DFT results

Compound	Symmetry	Theory	Volume [Å3/atom]
Th3Si5	P-62m	PBE	22